MN12-SX run on purple plague (gold dialuminide) in Fm-3m, +1.2% (001) biaxial strain finished: calculated band gap Eg = 0.0 eV [lab value: unstrained AuAl2 (Fm-3m): band gap 0 eV (a metal, no gap)]
HISS run on In3Al3P2Sb4 in P3m1, at 3 GPa finished: calculated band gap Eg = 0.6 eV